DFT results

K8Pb in R-3
functional: linear response in PBEsol
electron-phonon coupling constant λ: 0.23

MS2-LiB
functional: linear response in PBEsol
electron-phonon coupling constant λ: 0.48